First-principles data

| crystal | space group | method | birefringence Δn at 589 nm | optical constant n at 589 nm | computed blueshift of the optical absorption onset from the electronic band gap [eV] |
|---|---|---|---|---|---|
| tetragonal HgZnGeS4 | No. 82 | an independent-particle absorption spectrum (r2SCAN, shifted to HSE06's gap) | 0.058 | 2.58 | 0.04 |